Calculated properties

Al on Ga's site near the interface of amorphous Al2O3 on amorphous InGaZnO4, 2.2 Å into the amorphous InGaZnO4 from interface 1 / HSE06 (remark: one site in one model; shallow levels aren't counted; includes a wider rearrangement of the stack) / equilibrium charge state for EF = E_VBM of a-InGaZnO4: 2 e / stable defect charge for the Fermi level at the bottom of the conduction band of amorphous InGaZnO4: 0.00 e
the gas-phase reaction Pt(mmp)2 → Pt(mmp) + mmp, mmp: 1-methoxy-2-methyl-2-propoxo / ωB97M(2)//PBE0-D3(BJ) (remark: not checked against measurements) / bond dissociation enthalpy (BDE) at 298 K: 440.3 kJ/mol
CHOH* → HCO* + H* on the Si-terminated CoSi2(111) surface / r²SCAN+rVV10//rev-vdW-DF2 (remark: the same calculation in rev-vdW-DF2 missed its lab check) / barrier height from the adsorbed reactant to the transition state: 0.74 eV
amorphous indium gallium zinc oxide with an atomic ratio of In:Ga:Zn = 2:1:2, Zn atom (bonded to 4 O; 3.81 Å from the defect) at an O vacancy holding one H (charge +1; as H on metal; the missing O was bonded to 1 In, 1 Ga and 1 Zn; nearest metals Ga at 1.8 Å, Zn at 1.9 Å, In at 2.2 Å, In at 3.5 Å and Ga at 3.5 Å) / r2SCAN (remark: not checked against measurements; a learned potential made the glass; without the cell's charged background, about 0.2 eV higher per unit of positive charge; with the core hole its sign may differ) / initial-state zinc 1s core-electron binding energy minus its mean value in the film without defects: 0.14 eV / initial-state Zn 1s core-level shift (CLS) from the same atom's binding energy in the pristine structure: 0.03 eV
gas-phase dissociation HfCpH2 → HfH2 + Cp / B2GP-PLYP-D3(BJ)//ωB97X-D3(BJ) (remark: not checked against measurements) / bond dissociation energy at 0 K: 4.98 eV
aqueous reaction in which water, with the aid of HF, breaks the Si-Cl bond on post-halogen-etch silicon (modeled as the cluster SiH(SiH3)2-Cl), plus 3 explicit H2O, etchant conc. 1 M, proceeding associatively / ωB97M-V/SMD//B3LYP-D4 (remark: this method missed its lab check; no saddle was found, so a constrained structure stands in for it) / activation free energy from the separated reactants to the first transition state (Si–O bond formation) at 25 °C: 35.1 kJ/mol
ScAl (space group Pm-3m), interstitial F, most stable site, F next to 2 Al and 4 Sc / r2SCAN / Bader charge on F: -1.04 e / Bader atomic volume of fluorine: 10.9 Å^3
the reaction CH3CH(CH3)CH(CH3)CH3* → CH3CH(CH3)C(CH3)CH3* + H* on Ru/Si-terminated CsCl-type RuSi(110) / RPBE//rev-vdW-DF2 (remark: the barrier may be too low, as DFT didn't follow the whole path; the reactant is unbound in this method, so this means little) / barrier height from the adsorbed reactant to the transition state: 1.85 eV
*CH3C(O)CHCCHC + *O → *CH2C(O)CHCCHC + *OH on Ir(111) / rev-vdW-DF2 (remark: not checked against measurements) / reaction energy for separately adsorbed reactants and products: 0.11 eV
CH2NH(ads) → CH2(ads) + NH(ads) on Pt(111) / harmonic transition-state theory on r²SCAN+rVV10//rev-vdW-DF2 (remark: the same calculation in rev-vdW-DF2 missed its lab check on barriers) / log10 of the rate constant of the forward reaction in s⁻¹ at 200 °C: -4.9 / log10 of the rate constant of the forward reaction in s⁻¹ at 300 °C: -1.6 / log10 of the rate constant of the forward reaction in s⁻¹ at 400 °C: 0.7 / log10(k_rev/s⁻¹) at 300 °C, per site at unit coverages: -2.7 / log10 of the reaction probability per incident gas molecule at 300 °C: -3.7
reaction CH2NCH* → CH2N* + CH* on Mo/Si-terminated tetragonal MoSi2(110) / rev-vdW-DF2 (remark: not checked against measurements) / reaction energy for separately adsorbed reactants and products: -1.31 eV
fcc Ir(111)/N-terminated NaCl-type TaN(111) (7 atomic layers)/fcc Ir(111) stack, bottom-to-top order, 4:3:4 commensurate interface supercell (surface cells per layer), max. strain 0.7%, layer-to-layer twist of close-packed rows 30°, then 30°, top electrode twinned with respect to the bottom one / r2SCAN (remark: an idealized interface; a lower structure may exist) / interlayer gap between the lower Ir and the TaN: 2.12 angstrom / shortest Ir-N distance across the bottom TaN/Ir interface: 2.17 angstrom / shortest Ir-Ta distance across the bottom TaN/Ir interface: 2.42 angstrom
SiO2(101) (α-cristobalite, 4.9 single silanols/nm²), band of the antisymmetric C-H stretch of CH3 bonded to C (2 modes per cell) at the reacting site after the step O-H* + Si(nPr)(OMe)3 → O-Si(nPr)(OMe)2* + MeOH, A_cell = 1.6 nm² / rev-vdW-DF2 (remark: such values missed their lab check in r2SCAN+rVV10; the product may have lower forms) / harmonic vibrational frequency (intensity-weighted average): 3004 cm⁻¹
gallium(III) nitride, defect pair of a P dopant on a N site and interstitial H, charge 0, spin 1/2, about Cs symmetry, nucleus: Ga with 4 N at 1.95 to 1.97 Å and 1 H at 2.22 Å, 2.22 Å from the atom with the most spin, mean of 2 alike / HSE06 (remark: this charge is never the stable one; the isotropic part lacks core polarization) / ⁶⁹Ga isotropic hyperfine coupling: -43.2 MHz / b(⁶⁹Ga) (axial hf term, A∥ = a + 2b): 5.28 MHz
absorbed moisture (a single H2O, molecular or as two -OH groups) in amorphous indium-gallium-zinc oxide with a metal atom ratio of 1:3:6, at a site beside a void where it rests at charge 0 as two hydroxyls, with O bonded to Ga at 1.94 Å, Zn at 1.97 Å, Zn at 2.25 Å, and O bonded to Zn at 1.95 Å, Zn at 1.97 Å / HSE06 (remark: a learned potential made the glass; not checked against measurements, and a related check on crystals missed; one site in one model) / total energy of the two-hydroxyl configuration minus that of the molecular configuration: 0.01 eV
polar orthorhombic (Pca21) ZrO2 with Sc on 12.5% of the cation sites and F on 6.25% of the anion sites, stress-free, one quasi-random Zr28Sc4O60F4 cell, lowest unconstrained path found for polarization reversal in 32 formula units / HSE06 on r²SCAN+rVV10 geometries (remark: not checked against measurements) / ferroelectric switching energy barrier: 54.2 meV per formula unit
SiH3(NiPr2) on the hydroxylated (111) surface of cubic bixbyite Y2O3, 3.1 bridging OH nm⁻², 0.52 intact molecules per nm² / r²SCAN+rVV10 (remark: not checked against measurements) / E_slab+ads − E_slab − E_ads,free: -1.46 eV
amorphous In-Zn mixed oxide with a molar In-to-Zn ratio of 1:2, Zn atom (bonded to 5 O; 3.73 Å from the defect) at interstitial H (charge -1; as H on metal; nearest metals Zn at 1.5 Å, In at 2.2 Å, Zn at 2.5 Å, In at 2.6 Å and Zn at 2.8 Å) / HSE06 on r²SCAN geometries (remark: such values missed their lab check; a learned potential made the glass; usually not the lowest form at this charge; includes a lasting rearrangement of the glass) / ⁶⁷Zn NMR quadrupolar coupling parameter C_Q: 14.8 MHz
first transition state in the aqueous cleavage of the Si-O bond of Si(CH2NH2)(OH)2-OSiH3 (a cluster model of a low-k film or a silane's monolayer) by HF with H3O⁺, 3 further explicit waters, etchant at 1 mol/L, its parts already together, associative path; at this point: Si-F forms / B3LYP-D4/C-PCM / Si–O(leaving group) distance: 1.661 angstrom / abs(ν_imag): 147 cm⁻¹ / forming Si–F bond distance: 2.199 angstrom / angle between the incoming and leaving groups at the reaction center: 177 deg
pristine α-Al2O3(0001), ordered monolayer of the phosphonic acid C12H27O3P (R-PO(OH)2 → RPO3H* + H*, R = dodecyl, H* on a surface anion), 2.56 × 10¹⁴ molecules/cm², 1 per cell / r²SCAN+rVV10 on rev-vdW-DF2 geometries (remark: not checked against measurements; protons moved, so the layer isn't quite the equation's product; includes a rearrangement of the surface) / average reaction energy per adsorbate (uncoated surface and gas as reference, negative = favourable): -5.40 eV
amorphous In-Zn mixed oxide with a molar In-to-Zn ratio of 1:3, hydroxyl's O at interstitial H (charge +1) / r²SCAN with half a core hole (remark: such values missed their lab check; a learned potential made the glass; some sites include a lasting rearrangement of the glass) / normalized first moment of the O K-edge absorption spectrum over 528–548 eV (1 eV broadening, calibrated to the measured ZnO peak, 15-site average): 540.01 eV / centre of gravity of the oxygen K-edge X-ray absorption from 528 to 548 eV, with 1 eV broadening and the energy scale set by the measured ZnO peak, smallest of 15 site values: 539.35 eV / normalized first moment of the O K-edge XAS over 528–548 eV (1 eV broadening, energy axis aligned to the experimental ZnO peak, highest of 15 sites): 540.67 eV / O K-edge NEXAFS centroid variability between sites (1 SD, n = 15): 0.29 eV / O K-edge XAS centroid (528–548 eV, 1 eV broadening, calibrated to the measured ZnO peak), averaged over the 3 sites bonded to 1 In and 2 Zn: 539.70 eV / spectral center of mass of the oxygen K-edge XAS within 528–548 eV, after 1 eV broadening and alignment to the measured ZnO peak, mean over the 9 oxygen sites 3-fold coordinated by zinc: 540.15 eV
amorphous indium gallium zinc oxide with an atomic ratio of In:Ga:Zn = 1:1:2, Zn atom (neighbours O at 1.84, 1.85 and 2.06 Å; nearest metal In at 2.81 Å; 1.91 Å from the defect) at an O vacancy (charge +1; the missing O was bonded to 3 In and 1 Zn; nearest metals Zn at 1.9 Å, In at 2.1 Å, In at 2.4 Å, In at 2.7 Å and Zn at 3.6 Å) / LAK on r²SCAN geometries (remark: a learned potential made the glass; it may ionize in a larger cell; this form is never the stable one in HSE06) / l = 0 component of the spin population in the atom's PAW augmentation sphere: 0.006 electrons / on-site p spin magnetisation within the PAW radius: 0.020 electrons / d-orbital spin population in the atom's PAW sphere: 0.025 electrons
cubic titanium mononitride (space group Fm-3m), stretched along [111] with all other stress components relaxed to a constant 4 GPa hydrostatic pressure, stress and strain in excess of their hydrostatic values / r2SCAN (remark: past the first instability in r2SCAN) / lateral strain ε_lat parallel to [1-10] at 17.5% axial extension: -3.1 % / lateral strain ε_lat parallel to [1-10] at 20% axial extension: -3.4 % / lateral strain ε_lat parallel to [1-10] at 22.5% axial extension: -3.6 % / lateral strain ε_lat parallel to [1-10] at 25% axial extension: -3.8 % / lateral strain ε_lat parallel to [1-10] at 27.5% axial extension: -3.9 % / lateral strain ε_lat parallel to [1-10] at 30% axial extension: -4.0 %
amorphous Ga2O3, Ga atom (bonded to 4 O; 3.77 Å from the defect) at an O vacancy holding one H (charge -1; as H on metal; the missing O was bonded to 3 Ga; nearest metals Ga at 1.3 Å, Ga at 1.8 Å, Ga at 2.5 Å, Ga at 3.0 Å and Ga at 3.1 Å) / r2SCAN (remark: such values missed their lab check; a learned potential made the glass; metals trap two of the electrons, and in HSE06 such forms are almost never as stable as charge +1) / ⁷¹Ga C_Q: 12.0 MHz / electric-field-gradient (EFG) asymmetry η: 0.86